DFT results

crystal; case; theory; remark; result
single Re atom on free-standing monolayer 1H-MoSe2 with one Se of the top layer substituted by O; at the transition state for passing through; r2SCAN+rVV10; -; "h above the central plane of the sheet 1.90 Å; net Bader charge of Re 0.65 e; atomic moment of rhenium by Hirshfeld analysis 0.36 μB; total magnetic moment 1 μB; nearest-neighbor Re–O distance 2.06 Å; nearest-neighbor Re–Mo distance 2.20 Å"
one Ir atom on free-standing monolayer 1T-TiS2 with one S vacancy in the upper face; at the transition state for passing through; r2SCAN+rVV10; -; "h above the central plane of the sheet 0.40 Å; net Bader charge of Ir -0.26 e; atomic moment of iridium by Hirshfeld analysis 0.36 μB; total magnetic moment 0.98 μB"
single Sr atom on free-standing monolayer 1H-MoSe2 with one Se of the top layer substituted by O; where it lands from above; r2SCAN+rVV10; this method missed its lab check; h above the central plane of the sheet 3.15 Å
single Ga atom on S-deficient freestanding monolayer 1H-WS2, two neighbouring S atoms removed from the top surface; where it lands from above; r2SCAN+rVV10; this method missed its lab check; h above the central plane of the sheet 2.54 Å
one Cd atom on free-standing monolayer 1H-WSe2 with a vacancy of one W and three of its Se neighbours (cut from the upper face); where it lands from below; r2SCAN+rVV10; this method missed its lab check; h above the central plane of the sheet -1.93 Å
isolated Cl atom on unsupported monolayer MoS2 (1H phase) with one upper-surface S vacancy; at the transition state for passing through; r2SCAN+rVV10; "bonds of the sheet break open; new bonds form within the sheet; the guest pulls one of the sheet's atoms from its place"; "vertical height above the monolayer's mid-plane 0.26 Å; net Bader charge of chlorine -0.62 e; magnetic moment in the PAW sphere of Cl 0.02 μB; distance d(Cl–Mo) from the guest Cl to the sheet's closest Mo 2.29 Å; displacement of the most displaced sheet atom 2.24 Å; host-sheet strain energy E_strain 8.08 eV"
one Hf atom on free-standing monolayer 1T-HfSe2 with one Se vacancy in the upper face; where it lands from below; r2SCAN+rVV10; this method missed its lab check; h above the central plane of the sheet -2.16 Å